r2SCAN meta-GGA run on NaCl-type rubidium bromide finished: electron effective mass = 0.37 m_e
vdW-DF-cx run on rhombohedral tin bismuth tantalum oxide (Sn₂BiTaO₆) in #148, same cell size and shape as Pb₂BiTaO₆ finished: electron effective mass = 1.28 m_e